DFT results

willemite-II trisilicon tetranitride (I-43d, cubic)
functional: PET-OMat-S (machine-learned potential)
total energy with respect to the P63/m structure: 95.34 meV atom⁻¹

beta-trigermanium tetranitride (P63/m, hexagonal), started as P63
functional: DFT-PBEsol
total energy with respect to the P63/m structure: 0.00 meV atom⁻¹

beta-tritin tetranitride (P63/m, hexagonal), started as P63
functional: vdW-DF2
remark: doubtful: it includes the strain energy of another functional's geometry
total energy with respect to the P63/m structure: -0.01 meV atom⁻¹

monoclinic silicon diphosphate (P21/c, monoclinic)
functional: PBE+D3(BJ)
total energy with respect to the P63/m structure: 20.99 meV atom⁻¹